Calculated properties

We ran PBEsol on tetragonal MoIrNiZn [I$\bar{4}$m2, tetragonal] (lattice parameters set to TaIrNiZn values) and found that its resistivity times mean free path, ρλ (in the basal plane) is 9.583 10⁻¹⁶ Ω m².